Within r2SCAN+rVV10//rev-vdW-DF2, the reaction Rh(hfac)(CO)2(g) + 5/4 O2(g) → Rh(s) + CF3CHO(g) + 3/2 CF2O(g) + 1/2 CO2(g) + 3 CO(g) (hfac: hexafluoroacetylacetonate) (remark: this method missed its lab check, putting depositions too far uphill) is found to have an electronic contribution to the reaction energy of -1.58 eV, a reaction free energy at 200 °C with each gas at 1 bar of -4.76 eV, a reaction free energy at 300 °C with each gas at 1 bar of -5.37 eV and a reaction free energy at 400 °C with each gas at 1 bar of -5.97 eV. Within optB88-vdW//rev-vdW-DF2, the reaction 1/2 [Cu(Me-amd)]2(g) + [AlCl3]2(g) + 5/2 H2(g) → CuAl2(s) + CH3CHNCH3(g) + HCN(g) + 6 HCl(g) (Me-amd: N,N'-dimethylacetamidinate) (remark: this method missed its lab check, putting depositions too far uphill) is found to have an electronic contribution to the reaction energy of 8.75 eV, a reaction free energy at 200 °C with each gas at 1 bar of 5.52 eV, a reaction free energy at 300 °C with each gas at 1 bar of 4.90 eV and a reaction free energy at 400 °C with each gas at 1 bar of 4.29 eV. Within optB88-vdW//rev-vdW-DF2, the reaction Ru(CH2CHCH2)2(cod)(g) + 14 HCOOH(g) → Ru(s) + 28 CO(g) + 25 H2(g) (cod: 1,5-cyclooctadiene) (remark: this method missed its lab check, putting depositions too far uphill) is found to have an electronic contribution to the reaction energy of 32.51 eV, a reaction free energy at 200 °C with each gas at 1 bar of 0.67 eV, a reaction free energy at 300 °C with each gas at 1 bar of -4.62 eV and a reaction free energy at 400 °C with each gas at 1 bar of -9.96 eV. Within RPBE//rev-vdW-DF2, the reaction 1/3 Ru(s) + Zn(C2H5)2(g) → 1/3 RuZn3(s) + 3/2 C(s) + 5/2 CH4(g) (remark: this method missed its lab check, putting depositions too far uphill) is found to have an electronic contribution to the reaction energy of -2.00 eV, a reaction free energy at 200 °C with each gas at 1 bar of -2.76 eV, a reaction free energy at 300 °C with each gas at 1 bar of -2.90 eV and a reaction free energy at 400 °C with each gas at 1 bar of -3.03 eV. Within r2SCAN+rVV10//rev-vdW-DF2, the reaction Ni(dmap)2(g) + 1/2 Si2Cl6(g) → NiSi(s) + CH3N(CH3)CH2C(CH3)O(g) + CH3NCH2(g) + 3/2 C2H2(g) + 3 HCl(g) + H2O(g) (dmap: 1-dimethylamino-2-propoxide) (remark: this method missed its lab check, putting depositions too far uphill) is found to have an electronic contribution to the reaction energy of 7.45 eV, a reaction free energy at 200 °C with each gas at 1 bar of 1.94 eV, a reaction free energy at 300 °C with each gas at 1 bar of 0.94 eV and a reaction free energy at 400 °C with each gas at 1 bar of -0.07 eV. the reaction Mo((CH3)3CN)2(N(CH3)2)2(g) + 9 H2(g) → Mo(s) + 2 N2(g) + 12 CH4(g) was studied in RPBE//rev-vdW-DF2 (remark: this method missed its lab check, putting depositions too far uphill), where its electronic contribution to the reaction energy equals -9.77 eV, its reaction free energy at 200 °C with each gas at 1 bar equals -12.28 eV, its reaction free energy at 300 °C with each gas at 1 bar equals -12.96 eV and its reaction free energy at 400 °C with each gas at 1 bar equals -13.59 eV. Within optB88-vdW//rev-vdW-DF2, the reaction Co(Me-amd)2(g) + AlI3(g) → CoAl(s) + 2 CH3CN(g) + 2 HCN(g) + H2(g) + 3/2 I2(g) + 2 CH4(g) (Me-amd: N,N'-dimethylacetamidinate) (remark: this method missed its lab check, putting depositions too far uphill) is found to have an electronic contribution to the reaction energy of 4.09 eV, a reaction free energy at 200 °C with each gas at 1 bar of -0.75 eV, a reaction free energy at 300 °C with each gas at 1 bar of -1.62 eV and a reaction free energy at 400 °C with each gas at 1 bar of -2.48 eV. the reaction MoH2Cp2(g) + 4 SiH3Cl(g) → MoSi2(s) + CpH(g) + 2 SiCl2(g) + 5/2 C2H2(g) + 13/2 H2(g) was studied in RPBE//rev-vdW-DF2 (remark: this method missed its lab check, putting depositions too far uphill), where its electronic contribution to the reaction energy equals 5.89 eV, its reaction free energy at 200 °C with each gas at 1 bar equals 0.88 eV, its reaction free energy at 300 °C with each gas at 1 bar equals -0.07 eV and its reaction free energy at 400 °C with each gas at 1 bar equals -1.01 eV. the reaction Ir(acac)3(g) + 6 HCHO(g) → Ir(s) + 9/2 C2H4(g) + 12 CO(g) + 15/2 H2(g) (acac: acetylacetonate) was studied in r2SCAN+rVV10//rev-vdW-DF2 (remark: this method missed its lab check, putting depositions too far uphill), where its electronic contribution to the reaction energy equals 13.64 eV, its reaction free energy at 200 °C with each gas at 1 bar equals -0.36 eV, its reaction free energy at 300 °C with each gas at 1 bar equals -2.82 eV and its reaction free energy at 400 °C with each gas at 1 bar equals -5.29 eV. Within rev-vdW-DF2, the reaction 2 Ni(Me-amd)2(g) + 1/2 Si2H6(g) → Ni2Si(s) + 4 CH3NC(CH3)NCH2(g) + 7/2 H2(g) (Me-amd: N,N'-dimethylacetamidinate) (remark: this method missed its lab check, putting depositions too far uphill) is found to have an electronic contribution to the reaction energy of 1.80 eV, a reaction free energy at 200 °C with each gas at 1 bar of -2.15 eV, a reaction free energy at 300 °C with each gas at 1 bar of -2.83 eV and a reaction free energy at 400 °C with each gas at 1 bar of -3.51 eV. the reaction 1/2 [RhCl(PF3)2]2(g) + 3/2 SiH2Cl2(g) → RhSi(s) + 2 PF3(g) + 1/2 SiCl2(g) + 3 HCl(g) was studied in r2SCAN+rVV10//rev-vdW-DF2 (remark: this method missed its lab check, putting depositions too far uphill), where its electronic contribution to the reaction energy equals 2.29 eV, its reaction free energy at 200 °C with each gas at 1 bar equals -0.34 eV, its reaction free energy at 300 °C with each gas at 1 bar equals -0.83 eV and its reaction free energy at 400 °C with each gas at 1 bar equals -1.33 eV. the reaction Ir(CH2CHCH2)3(g) → Ir(s) + 21/4 C(s) + 15/4 CH4(g) was studied in optB88-vdW//rev-vdW-DF2 (remark: this method missed its lab check, putting depositions too far uphill), where its electronic contribution to the reaction energy equals -5.63 eV, its reaction free energy at 200 °C with each gas at 1 bar equals -7.36 eV, its reaction free energy at 300 °C with each gas at 1 bar equals -7.69 eV and its reaction free energy at 400 °C with each gas at 1 bar equals -8.00 eV.